At the r2SCAN+rVV10 level, AgHgS [C2/m] shows a valence-band separation Ev1 − Ev2 of 0.84 eV.
According to r2SCAN meta-GGA, CsNaSi2O5 [Pna2_1] has a valence-band separation Ev1 − Ev2 of 0.00 eV.